crystal & symmetry & system & theory & remark & result \\
\hline
Ge2Bi2S2Te3 & R3m & -0.8% biaxial strain in the (0001) plane & r2SCAN+rVV10 & - & direction-averaged hole mass m$_{h}$ (harmonic mean) 0.421 m_e; total energy per atom referenced to zero strain 1.022 meV per atom; mean biaxial stress (tension positive) -0.690 GPa \\
Ag4Ge2S4TeSe & Cm & -2% biaxial strain in the (001) plane & DFT (PBEsol) & doubtful: the gap is so narrow that the bands may be inverted & direction-averaged hole mass m$_{h}$ (harmonic mean) 0.680 m_e \\
Cs2CdClI3 & Immm & - & mBJ & doubtful & direction-averaged hole mass m$_{h}$ (harmonic mean) 3.711 m_e \\
Ge2H6O2S & Cmcm & -2.25% uniaxial strain along [010], other dimensions held & rVV10 & doubtful & direction-averaged hole mass m$_{h}$ (harmonic mean) 1.152 m_e \\
CdCu$_{2}$SiTe$_{3}$S & Pc, No. 7 & - & DFT (PBEsol) & - & direction-averaged hole mass m$_{h}$ (harmonic mean) 0.248 m_e \\
C$_{24}$H$_{16}$ & P2$_{1}$, No. 4 & at 2 GPa & r2SCAN+D3(BJ) & - & direction-averaged hole mass m$_{h}$ (harmonic mean) 2.096 m_e \\
C$_{10}$H$_{12}$P$_{2}$O$_{4}$ & P$\bar{1}$, No. 2 & at 2 GPa & r2SCAN+D3(BJ) & - & direction-averaged hole mass m$_{h}$ (harmonic mean) 1.705 m_e \\
Zn$_{2}$CdMg$_{2}$O$_{5}$ & I$\bar{4}$m2, No. 119 & - & r2SCAN meta-GGA & - & direction-averaged hole mass m$_{h}$ (harmonic mean) 1.062 m_e \\
As$_{4}$SO$_{7}$ & P$\bar{1}$, No. 2 & - & SOGGA & - & direction-averaged hole mass m$_{h}$ (harmonic mean) 1.527 m_e \\
PbCdSSe & R3m, No. 160 & - & r2SCAN meta-GGA & - & direction-averaged hole mass m$_{h}$ (harmonic mean) 0.765 m_e \\
alpha-quartz GeO2 & P3121 & +0.75% uniaxial strain along [1-100] & HSE06 hybrid DFT & doubtful & direction-averaged hole mass m$_{h}$ (harmonic mean) 3.727 m_e \\
Al2TeS4 & C2/m & +3% shear strain between [010] and [100] & DFT-LDA & - & direction-averaged hole mass m$_{h}$ (harmonic mean) 0.995 m_e \\
Fr2KGaCl6 & Fm-3m & - & r2SCAN meta-GGA & doubtful & direction-averaged hole mass m$_{h}$ (harmonic mean) 2.489 m_e \\
Ruddlesden-Popper TiSr$_{2}$O$_{4}$ & - & under +4.5% shear between [110] and [001] & DFT (PBEsol) & doubtful & direction-averaged hole mass m$_{h}$ (harmonic mean) 1.483 m_e \\
Bi$_{2}$SrO$_{4}$ & C2/m, No. 12 & biaxially strained by -2% in the (100) plane & rev-vdW-DF2 & doubtful & direction-averaged hole mass m$_{h}$ (harmonic mean) 1.660 m_e \\
Ag2SiSe2S & Cmc21 & - & DFT (PBEsol) & - & direction-averaged hole mass m$_{h}$ (harmonic mean) 0.766 m_e \\